Calculated properties

Within ωB97X-D3(BJ), the reactant complex of the gas-phase protolysis Zr(N(CH3)2)4 + HCOOH → Zr(N(CH3)2)3(HCOO) + HN(CH3)2 (singlet) is found to have a Zr-N bond length (bond that breaks during the reaction) of 2.14 Å, a Mayer bond order for the zirconium–nitrogen bond that undergoes cleavage in the reaction of 0.65, a H-O bond length (bond that breaks during the reaction) of 1.05 Å, a Mayer bond order for the hydrogen–oxygen bond that undergoes cleavage in the reaction of 0.78, a distance between the Zr and O atoms that become bonded in the reaction of 3.64 Å and a Mayer bond index of the Zr-O bond that the reaction creates of 0.06.